crystal	symmetry	case	method	remark	result
gas-phase reaction In(SiH3)Cl2 → InCl2 + SiH3	-	-	CCSD(T)//PBE0-D3(BJ)	not checked against measurements	DH_298 (bond dissociation enthalpy) 256.7 kJ mol⁻¹
fluorinated monoclinic HfO2(-111), with 18.3 F per nm²	-	one impact of a neutral 25 eV Ar atom, incident along the normal, aimed at a point 0.1 Å from the highest Hf atom, on a line that passes 0.54 Å from F 1.8 Å above the top and 0.10 Å from Hf at the top, slab at 0 K, depths below the host's highest atom, negative above it	r2SCAN molecular dynamics	one trajectory, not a mean	projectile KE after 43.4 fs 3.79 eV; projectile KE after 61.1 fs 2.10 eV; projectile KE after 99.3 fs 2.68 eV; projectile KE after 117.3 fs 3.33 eV; projectile KE after 132.3 fs 3.46 eV; projectile KE after 162.3 fs 3.52 eV
EtCpH adsorbed on Co/Si-terminated CoSi2(110)	-	EtCpH: 1-ethylcyclopentadiene	r2SCAN+rVV10//rev-vdW-DF2	the same calculation in rev-vdW-DF2 missed its lab check on binding energies	harmonic-oscillator adsorption free energy at 10 Pa, 200 °C -0.39 eV; harmonic-oscillator adsorption free energy at 10 Pa, 300 °C -0.06 eV; harmonic-oscillator adsorption free energy at 10 Pa, 400 °C 0.26 eV
theta-Al₂O₃ (100) slab model (space group C2/m, 8 cation layers, no substrate)	-	hkl relative to a 11.8 Å × 2.9 Å × 5.6 Å cell, unpassivated	one-shot HSE06 on r2SCAN+rVV10 orbitals and geometries	not checked against measurements; the k-mesh can miss a band edge	ionisation energy (mean of both faces) 7.92 eV; EA (average of both surfaces) 1.78 eV; theoretical band gap (counting any surface states) 6.14 eV
HCOOH(ads) → HCO(ads) + OH(ads) on O-covered Mo(110), initial O coverage 10.7 atoms nm⁻²	-	lateral cell area: 1.12 nm²	r2SCAN+rVV10//rev-vdW-DF2	not checked against measurements; the layer rearranges into a lower form than its reference; the layer has a lower arrangement that the search missed	energy of reaction with all species adsorbed separately -1.68 eV
wurtzite zinc(II) oxide	P6₃mc, no. 186	iron atom occupying a zinc lattice site (Fe_Zn), charge-state-specific ground-state geometry	HSEsol	not checked against measurements	algebraically smallest eigenvalue of P_ij, the elastic dipole tensor, in the 0 charge state (positive if the crystal expands) 0.9 eV; P_2 (q = 0), elastic dipole tensor eigenvalue with P_1 ≤ P_2 ≤ P_3 (positive for expansion) 0.9 eV; highest principal component of the elastic dipole tensor, P_max (charge state 0, positive for expansion of the host) 2.1 eV
dimerized Si(100)-(2×1), θ(H) = 1 ML, one H on every dimer atom	-	reaction Si-H* + MoO2Cl2 → Si-Cl* + MoHO2Cl (ligand's swap with surface hydrogen), lateral cell area of 1.18 nm²	r2SCAN+rVV10	not checked against measurements	adsorption energy prior to reaction, negative for binding -0.44 eV; reaction energy ΔE, separated reactants → separated products 0.55 eV; reaction energy from separated reactants to adsorbed products, before desorption 0.06 eV; desorption energy of the gaseous product 0.49 eV
initially bare Si0.5Ge0.5(100), with buckled dimers (p(2×2)), after adsorbing 16.3 F per nm²	-	removal of one surface atom as SiF3(g), 1.23 nm² cell	r2SCAN+rVV10	not checked against measurements; a rebuilt layer, which a real surface needn't reach; an upper bound; one random arrangement of the alloy	removal energy at the easiest site found, with any ligands taken from the surface 2.94 eV